We ran TASK on r2SCAN geometries on Si3Ge (P-4m2) with P on 3.12% of the Ge sites (3.8×10²⁰ cm⁻³) (ordered alloy, periodic array of neutral dopants, at the undoped r2SCAN lattice, no spin-orbit coupling) (remark: the same calculation in HSE06 missed its lab check; the sampled k-points may miss some valleys) and found that its Fermi level relative to the valence band maximum is 1.051 eV, its optical effective mass of the conduction electrons is 0.438 m_e and its unscreened plasma frequency is 1.09 eV. When ZnO (P63mc) with Y on 6.25% of the Zn sites (2.6×10²¹ cm⁻³) (periodic array of neutral dopants, at the undoped r2SCAN lattice, no spin-orbit coupling) is calculated with TASK on r2SCAN geometries (remark: the same calculation in HSE06 missed its lab check), the Fermi level relative to the valence band maximum is 3.667 eV, the absorption-edge blueshift is 1.836 eV, the optical effective mass of the conduction electrons is 0.556 m_e and the unscreened plasma frequency is 2.56 eV. We ran TASK on r2SCAN geometries on heavily germanium-doped GaN (P63mc, 6.25% of the gallium replaced, 2.7×10²¹ dopant atoms/cm³) (without spin-orbit coupling, periodic arrangement of neutral dopant atoms, undoped bulk r2SCAN cell dimensions) (remark: the same calculation in HSE06 missed its lab check; the Fermi level is uncertain) and found that its Fermi level relative to the valence band maximum is 4.632 eV and its absorption-edge blueshift is 1.975 eV. We ran TASK on r2SCAN geometries on sulfur-doped InP (F-43m) with a dopant concentration of 7.3×10²⁰ atoms/cm³ (3.7% of the phosphorus replaced) (periodic doping, neutral charge state, lattice vectors held at pristine r2SCAN+rVV10 values, SOC off) (remark: the same calculation in HSE06 missed its lab check; the band is ill-defined at some k-points; the Fermi level is uncertain; the sampled k-points may miss some valleys) and found that its Fermi level relative to the valence band maximum is 2.544 eV and its absorption-edge blueshift is 0.811 eV. We ran LAK on r2SCAN geometries on 1.85 at.% Sb-substituted Ge (Fd-3m, impurity density 8.1×10²⁰ cm⁻³) (periodic neutral impurities, r2SCAN lattice of the undoped host, spin-orbit coupling neglected, conduction band minimum taken at the L point) (remark: the same calculation in HSE06 missed its lab check; the sampled k-points may miss some valleys) and found that its Fermi level relative to the valence band maximum is 1.135 eV, its absorption-edge blueshift is 0.378 eV, its optical effective mass of the conduction electrons is 0.189 m_e and its unscreened plasma frequency is 2.43 eV. When the Fd-3m silicon host with bismuth impurities at 3.12% occupancy of the Si site (1.5×10²¹ cm⁻³) (without spin-orbit coupling, periodic arrangement of neutral dopant atoms, undoped bulk r2SCAN cell dimensions) is calculated with HSE06 on r2SCAN geometries (remark: this method missed its lab check), the Fermi level relative to the valence band maximum is 1.377 eV, the optical effective mass of the conduction electrons is 0.348 m_e and the unscreened plasma frequency is 2.48 eV. When 0.463 at.% Bi-substituted Ge (Fd-3m, impurity density 2.0×10²⁰ cm⁻³) (periodic neutral impurities, r2SCAN lattice of the undoped host, spin-orbit coupling neglected, conduction band minimum taken at the L point) is calculated with r2SCAN meta-GGA (remark: the same calculation in HSE06 missed its lab check; the sampled k-points may miss some valleys), the Fermi level relative to the valence band maximum is 0.637 eV, the absorption-edge blueshift is 0.278 eV, the optical effective mass of the conduction electrons is 0.139 m_e and the unscreened plasma frequency is 1.42 eV. When InGaZnO4:Hf (R3m, 11.1% substitution on the In site, [Hf] = 1.4×10²¹ cm⁻³) (crystalline, separate Ga and Zn layers, periodic dopants (q = 0, site sym. m), undoped r2SCAN cell, w/o SOC) is calculated with r2SCAN meta-GGA (remark: the same calculation in HSE06 missed its lab check; another form is close in energy, and other methods may prefer it), the Fermi level relative to the valence band maximum is 3.072 eV, the absorption-edge blueshift is 1.336 eV, the optical effective mass of the conduction electrons is 0.481 m_e and the unscreened plasma frequency is 1.98 eV. When GaAs (F-43m) with Se on 3.7% of the As sites (8.1×10²⁰ cm⁻³) (periodic array of neutral dopants, at the undoped r2SCAN lattice, no spin-orbit coupling) is calculated with r2SCAN meta-GGA (remark: the same calculation in HSE06 missed its lab check; the Fermi level is uncertain; the sampled k-points may miss some valleys), the Fermi level relative to the valence band maximum is 1.712 eV and the absorption-edge blueshift is 0.829 eV. When InGaZnO4:Ge (R3m, 25% substitution on the Ga site, [Ge] = 3.1×10²¹ cm⁻³) (non-SOC calculation, crystal with distinct Ga and Zn layers, ordered array of charge-neutral dopants, undoped lattice constants from r2SCAN) is calculated with LAK on r2SCAN geometries (remark: the same calculation in HSE06 missed its lab check; the Fermi level is uncertain), the Fermi level relative to the valence band maximum is 3.756 eV and the absorption-edge blueshift is 1.782 eV. We ran TASK on r2SCAN geometries on SiGe (F-43m) with Sb on 0.926% of the Ge sites (2.2×10²⁰ cm⁻³) (ordered alloy, periodic array of neutral dopants, at the undoped r2SCAN lattice, no spin-orbit coupling) (remark: the same calculation in HSE06 missed its lab check) and found that its Fermi level relative to the valence band maximum is 1.193 eV, its optical effective mass of the conduction electrons is 0.317 m_e and its unscreened plasma frequency is 0.971 eV. When ZnO (P63mc) with Ga on 1.39% of the Zn sites (5.9×10²⁰ cm⁻³) (periodic array of neutral dopants, at the undoped r2SCAN lattice, no spin-orbit coupling) is calculated with LAK on r2SCAN geometries (remark: the same calculation in HSE06 missed its lab check), the Fermi level relative to the valence band maximum is 2.273 eV, the absorption-edge blueshift is 0.899 eV, the optical effective mass of the conduction electrons is 0.398 m_e and the unscreened plasma frequency is 1.43 eV. We ran r2SCAN meta-GGA on Ge (Fd-3m) with As on 1.56% of the Ge sites (6.8×10²⁰ cm⁻³) (periodic array of neutral dopants, at the undoped r2SCAN lattice, no spin-orbit coupling, conduction band edge taken at L) (remark: the same calculation in HSE06 missed its lab check; the sampled k-points may miss some valleys) and found that its Fermi level relative to the valence band maximum is 0.805 eV, its absorption-edge blueshift is 0.451 eV, its optical effective mass of the conduction electrons is 0.174 m_e and its unscreened plasma frequency is 2.33 eV. When a 3C-SiC crystal (F-43m) with 1.5×10²¹ bismuth atoms per cubic centimeter incorporated on 3.12% of its silicon sites (without spin-orbit coupling, periodic arrangement of neutral dopant atoms, undoped bulk r2SCAN cell dimensions) is calculated with HSE06 on r2SCAN geometries (remark: this method missed its lab check), the Fermi level relative to the valence band maximum is 2.844 eV, the optical effective mass of the conduction electrons is 0.365 m_e and the unscreened plasma frequency is 2.39 eV. We ran HSE06 on r2SCAN geometries on InGaZnO4 (R3m) with Sn on 25% of the In sites (3.1×10²¹ cm⁻³) (crystal with Ga and Zn in separate layers, periodic array of neutral dopants, at the undoped r2SCAN lattice, no spin-orbit coupling) (remark: this method missed its lab check; the Fermi level is uncertain) and found that its Fermi level relative to the valence band maximum is 4.546 eV and its absorption-edge blueshift is 1.557 eV. We ran r2SCAN meta-GGA on tin-doped InAs (F-43m) with a dopant concentration of 2.8×10²⁰ atoms/cm³ (1.56% of the indium replaced) (periodic doping, neutral charge state, lattice vectors held at pristine r2SCAN+rVV10 values, SOC off) (remark: the same calculation in HSE06 missed its lab check; the Fermi level is uncertain; the sampled k-points may miss some valleys) and found that its Fermi level relative to the valence band maximum is 1.291 eV and its absorption-edge blueshift is 1.253 eV. We ran TASK on r2SCAN geometries on cubic In2O3 (space group Ia-3) in which Hf replaces 3.12% of the In atoms (9.5×10²⁰ cm⁻³) (uncharged dopants in a regular array, each next to 6 oxygen atoms, r2SCAN lattice as before doping, point symmetry 2 at the dopant, SOC ignored) (remark: the same calculation in HSE06 missed its lab check; another form is close in energy, and other methods may prefer it) and found that its Fermi level relative to the valence band maximum is 3.804 eV, its absorption-edge blueshift is 1.150 eV, its optical effective mass of the conduction electrons is 0.404 m_e and its unscreened plasma frequency is 1.80 eV. When Br-substituted β-Ga2O3 (C2/m, Br on O sites, Br/(Br+O) = 5.56 at.%, 3.2×10²¹ cm⁻³) (periodic array of neutral dopants, site beside 3 Ga (1 of them tetrahedral), at the undoped r2SCAN lattice, no spin-orbit coupling) is calculated with TASK on r2SCAN geometries (remark: the same calculation in HSE06 missed its lab check; forms that distort the whole host were lower), the Fermi level relative to the valence band maximum is 5.276 eV and the absorption-edge blueshift is 1.224 eV. When Ge (Fd-3m) with Sb on 3.12% of the Ge sites (1.4×10²¹ cm⁻³) (periodic array of neutral dopants, at the undoped r2SCAN lattice, no spin-orbit coupling, conduction band edge taken at L) is calculated with HSE06 on r2SCAN geometries (remark: this method missed its lab check; the sampled k-points may miss some valleys), the Fermi level relative to the valence band maximum is 1.215 eV, the absorption-edge blueshift is 0.558 eV, the optical effective mass of the conduction electrons is 0.202 m_e and the unscreened plasma frequency is 3.06 eV. We ran r2SCAN meta-GGA on In2O3:H (Ia-3, 4.17% of O sites, [H] = 1.9×10²¹ cm⁻³) (without spin-orbit coupling, periodic arrangement of neutral dopant atoms, undoped bulk r2SCAN cell dimensions) (remark: the same calculation in HSE06 missed its lab check; the Fermi level is uncertain) and found that its Fermi level relative to the valence band maximum is 3.338 eV and its absorption-edge blueshift is 1.716 eV. We ran HSE06 on r2SCAN geometries on tetragonal SnO2 (P42/mnm) doped with 8.6×10²⁰ cm⁻³ Ta (3.12% of the Sn sites) (without spin-orbit coupling, periodic arrangement of neutral dopant atoms, undoped bulk r2SCAN cell dimensions) (remark: this method missed its lab check; the Fermi level is uncertain) and found that its Fermi level relative to the valence band maximum is 3.948 eV and its absorption-edge blueshift is 1.286 eV. We ran r2SCAN meta-GGA on GaN (P63mc) with Se on 2.08% of the N sites (9.2×10²⁰ cm⁻³) (periodic array of neutral dopants, at the undoped r2SCAN lattice, no spin-orbit coupling) (remark: the same calculation in HSE06 missed its lab check) and found that its Fermi level relative to the valence band maximum is 3.478 eV, its absorption-edge blueshift is 1.309 eV, its optical effective mass of the conduction electrons is 0.425 m_e and its unscreened plasma frequency is 1.72 eV. We ran TASK on r2SCAN geometries on InGaZnO4:Zr (R3m, 11.1% substitution on the Zn site, [Zr] = 1.4×10²¹ cm⁻³) (non-SOC calculation, crystal with distinct Ga and Zn layers, ordered array of charge-neutral dopants, undoped lattice constants from r2SCAN) (remark: the same calculation in HSE06 missed its lab check) and found that its Fermi level relative to the valence band maximum is 4.519 eV, its absorption-edge blueshift is 1.853 eV, its optical effective mass of the conduction electrons is 0.635 m_e and its unscreened plasma frequency is 2.43 eV. When a 3C-SiC crystal (F-43m) with 3.0×10²¹ antimony atoms per cubic centimeter incorporated on 6.25% of its silicon sites (without spin-orbit coupling, periodic arrangement of neutral dopant atoms, undoped bulk r2SCAN cell dimensions) is calculated with HSE06 on r2SCAN geometries (remark: this method missed its lab check), the Fermi level relative to the valence band maximum is 3.098 eV, the optical effective mass of the conduction electrons is 0.397 m_e and the unscreened plasma frequency is 3.24 eV. We ran LAK on r2SCAN geometries on 4H-SiC (P63mc) with P on 1.56% of the C sites (7.6×10²⁰ cm⁻³) (periodic array of neutral dopants, site beside 4 Si (hexagonal), at the undoped r2SCAN lattice, site symmetry 3m, no spin-orbit coupling) (remark: the same calculation in HSE06 missed its lab check; another form is close in energy, and other methods may prefer it) and found that its Fermi level relative to the valence band maximum is 3.205 eV, its optical effective mass of the conduction electrons is 0.434 m_e and its unscreened plasma frequency is 1.55 eV. When ZnO:Al (P6_3mc, N_Al = 5.9×10²⁰ cm⁻³, substitutional on 1.39% of the Zn sublattice) (without spin-orbit coupling, periodic arrangement of neutral dopant atoms, undoped bulk r2SCAN cell dimensions) is calculated with r2SCAN meta-GGA (remark: the same calculation in HSE06 missed its lab check), the Fermi level relative to the valence band maximum is 2.096 eV, the absorption-edge blueshift is 0.952 eV, the optical effective mass of the conduction electrons is 0.396 m_e and the unscreened plasma frequency is 1.43 eV. We ran TASK on r2SCAN geometries on InGaZnO4:Ce (R3m, 25% substitution on the Ga site, [Ce] = 3.1×10²¹ cm⁻³) (non-SOC calculation, crystal with distinct Ga and Zn layers, ordered array of charge-neutral dopants, undoped lattice constants from r2SCAN) (remark: the same calculation in HSE06 missed its lab check; the band is ill-defined, so it's taken as rigid; dopant states pin the Fermi level, so the carrier count is an estimate) and found that its Fermi level relative to the valence band maximum is 3.334 eV and its absorption-edge blueshift is 0.671 eV. When tin-doped GaAs (F-43m) with a dopant concentration of 8.1×10²⁰ atoms/cm³ (3.7% of the gallium replaced) (without spin-orbit coupling, periodic arrangement of neutral dopant atoms, undoped bulk r2SCAN cell dimensions) is calculated with TASK on r2SCAN geometries (remark: the same calculation in HSE06 missed its lab check; the sampled k-points may miss some valleys), the Fermi level relative to the valence band maximum is 2.133 eV and the absorption-edge blueshift is 0.660 eV. When InP (F-43m) with S on 6.25% of the P sites (1.2×10²¹ cm⁻³) (periodic array of neutral dopants, at the undoped r2SCAN+rVV10 lattice, no spin-orbit coupling) is calculated with r2SCAN meta-GGA (remark: the same calculation in HSE06 missed its lab check; the sampled k-points may miss some valleys), the Fermi level relative to the valence band maximum is 2.037 eV, the absorption-edge blueshift is 1.055 eV, the optical effective mass of the conduction electrons is 0.300 m_e and the unscreened plasma frequency is 2.37 eV. When InGaZnO4 (R3m) with Lu on 25% of the Zn sites (3.1×10²¹ cm⁻³) (crystal with Ga and Zn in separate layers, periodic array of neutral dopants, at the undoped r2SCAN lattice, no spin-orbit coupling) is calculated with TASK on r2SCAN geometries (remark: the same calculation in HSE06 missed its lab check), the Fermi level relative to the valence band maximum is 4.967 eV, the absorption-edge blueshift is 2.304 eV, the optical effective mass of the conduction electrons is 0.649 m_e and the unscreened plasma frequency is 2.55 eV. We ran r2SCAN meta-GGA on In2O3 (Ia-3) with F on 4.17% of the O sites (1.9×10²¹ cm⁻³) (periodic array of neutral dopants, at the undoped r2SCAN lattice, no spin-orbit coupling) (remark: the same calculation in HSE06 missed its lab check) and found that its Fermi level relative to the valence band maximum is 3.249 eV, its absorption-edge blueshift is 1.626 eV, its optical effective mass of the conduction electrons is 0.465 m_e and its unscreened plasma frequency is 2.38 eV. We ran TASK on r2SCAN geometries on InGaZnO4 (R3m) with Ge on 11.1% of the Zn sites (1.4×10²¹ cm⁻³) (crystal with Ga and Zn in separate layers, periodic array of neutral dopants, at the undoped r2SCAN lattice, no spin-orbit coupling) (remark: the same calculation in HSE06 missed its lab check) and found that its Fermi level relative to the valence band maximum is 4.366 eV, its absorption-edge blueshift is 1.700 eV, its optical effective mass of the conduction electrons is 0.601 m_e and its unscreened plasma frequency is 2.50 eV.